C (carbon) (space group Fd$\bar{3}$m), Mg–O defect pair (Mg$_{\mathrm{C}}$–O$_{\mathrm{C}}$), in its lowest form at each charge / r2SCAN (remark: the spin is unsure) / relaxation volume (charge 0) 12.2 Å³ / slope of the formation energy with tensile biaxial strain in the (001) plane (charge 0, minimum over orientations) -678 meV/% / slope of the formation energy with tensile biaxial strain in the (001) plane (charge 0, maximum over orientations) -487 meV/% / slope of the formation energy with tensile strain under uniaxial stress along [110] (charge 0, minimum over orientations) -360 meV/% / slope of the formation energy with tensile strain under uniaxial stress along [110] (charge 0, maximum over orientations) -199 meV/%
ZrO$_{2}$ in the polar orthorhombic phase (space group Pca2_1, No. 29) with uncompensated V_O on 1.56% of O sites, (001) film at +2% biaxial strain, Zr32O63 cell, uniform polarization reversal with oxygen crossing the cation planes, through Pbcm / r²SCAN+rVV10 / volume per cation site (at the transition state) 33.41 Å³ / theoretical band gap (at the transition state) 1.73 eV
α-aluminium oxide (space group R$\bar{3}$c), Ge–Hf defect pair (Ge$_{\mathrm{Al}}$–Hf$_{\mathrm{Al}}$), charge +1, spin 1/2, about C3 symmetry, nucleus: Hf with 6 O at 2.03 to 2.06 Å, part of the defect, 2.78 Å from the atom with the most spin / DD-PBE0 on HSE06 geometries (remark: this charge is never the stable one; the isotropic part lacks core polarization) / isotropic ¹⁷⁷Hf hyperfine coupling a -16.4 MHz / axial ¹⁷⁷Hf hyperfine coupling b (A∥ = a + 2b) 0.39 MHz
monoclinic gallia, F–vacancy defect pair (F$_{\mathrm{O}}$–V$_{\mathrm{Ga}}$), on the Ga site with 4 O neighbours at a mean 1.84 Å and the O site with 3 Ga neighbours at a mean 1.91 Å, net spin 2 μB at charge 0 and 1 μB at charge -1 / HSE06 (remark: the carrier changes its orbital on the way; such barriers missed their lab check, and real ones can be far lower) / Marcus capture barrier (electron capture at charge 0) 0.60 eV
WN (tungsten mononitride) (space group Pm$\bar{3}$m), Ge in an interstitial position / r2SCAN (remark: not checked against measurements) / solution energy (against bulk Ge) 2.61 eV
orthorhombic Pca2₁ Hf$_{0.5}$Zr$_{0.5}$O$_{2}$, clamped to the polar phase's (101) plane at +1% biaxial strain, in its own lowest orientation, one quasi-random Hf16Zr16O64 cell / HSE06 on r²SCAN+rVV10 geometries (remark: not checked against measurements) / theoretical band gap 5.67 eV
beta-trisilicon tetranitride, B–Si defect pair (B$_{\mathrm{Si}}$–Si$_{\mathrm{N}}$), on the N site with 3 Si neighbours at a mean 1.74 Å, net spin 1 μB at charge -1 and 0 μB at charge -2, in a metastable form at charge -1 / r2SCAN (remark: one charge is never the lowest (negative U); the same atoms are lower as another defect; from an extrapolated curve; such barriers missed their lab check, and real ones can be far lower) / classical capture barrier from the configuration-coordinate curves (hole capture at charge -2) 1.26 eV
amorphous In-Zn oxide (In:Zn = 1:5), Zn atom (bonded to 3 O; to 4 O without the defect; 2.28 Å from the defect) at an O vacancy holding one H (charge +1; as H on metal; the missing O was bonded to 1 In and 3 Zn; nearest metals In at 2.0 Å, Zn at 2.1 Å, Zn at 2.3 Å, Zn at 3.1 Å and Zn at 3.2 Å) / r2SCAN (remark: not checked against measurements; a learned potential made the glass; without the cell's charged background, about 0.2 eV higher per unit of positive charge; with the core hole its sign may differ) / initial-state Zn 1s binding-energy shift (relative to its element's mean in the defect-free film) 0.82 eV / initial-state Zn 1s binding-energy shift (relative to the same atom without the defect) 0.70 eV